Simulation summary

the aqueous equilibrium [NbO(OH)4(H2O)]⁻ + H4SiO4 ⇌ [NbO(H3SiO4)(OH)3(H2O)]⁻ + H2O, ligand, in any protonation state: silicate
functional: ωB97M-V/SMD//B3LYP-D4 with 12 explicit outer waters plus a DLPNO-CCSD(T) correction found without them
remark: not checked against measurements, and ωB97M-V/SMD's mean absolute error on binding constants is 1.8 log units
log K at 25 °C: 2.1

aqueous equilibrium [SbF3(OH)]⁻ + HF ⇌ [SbF4(H2O)]⁻
functional: ωB97M-V/SMD//B3LYP-D4 with no outer waters
remark: not checked against measurements, and ωB97M-V/SMD's mean absolute error on binding constants is 8.1 log units
log K at 25 °C: 3.4
standard Gibbs free energy of reaction at 25 °C: -19.1 kJ mol⁻¹